Computed values

PBEsol predicts that δ-tungsten mononitride (P-6m2, no. 187) (with +0.8% equibiaxial strain applied parallel to (0001)) has a mean density of states in a window of roughly ±0.4 eV centred on EF of 0.511 states/eV per atom.
PBE predicts that a Sb dopant on a Nb site in a sheet of Nb2CS2 (1 out of 14) has a mean density of states in a window of roughly ±0.4 eV centred on EF of 0.291 states/eV per atom.